Calculated properties

| Compound | Space group | System | Theory | Result |
|---|---|---|---|---|
| delafossite AgAlO₂ | R-3m | +0.8% biaxial strain in the (0001) plane | PBEsol | wavenumber of the lowest-lying optical phonon at the Brillouin zone centre (negative if imaginary) 99.91 cm-1; average lattice thermal conductivity at room temperature 39.28 W/m-K; in-plane (⊥ c) lattice thermal conductivity at room temperature 40.13 W/m-K; lattice thermal conductivity in the c direction at room temperature 37.59 W/m-K; average κ_L at room temperature (isotopically pure) 39.72 W/m-K |
| molybdenum tantalum silicide Mo₂TaSi₃ | Amm2 | - | WC | E_form -0.2 eV per atom |